Computed values

## Ni2LaGe2 in No. 139, Pt dopant on a Ni site, 1 out of 10
PET-OMat-S (machine-learned potential) results
substitution energy: -0.54 eV

## B2 MgY in Pm-3m, La substituting for Y, 1 in 16
PBE results
substitution energy: 0.04 eV

## Pd3Na in No. 139, In dopant on a Pd site (site 1 of 2), 1 out of 24
PET-OMat-S (machine-learned potential) results
substitution energy: -1.42 eV

## MgZnO2 in Cm, Y substituting for Mg (site 1 of 2), 1 in 9
r²SCAN results
substitution energy: -0.15 eV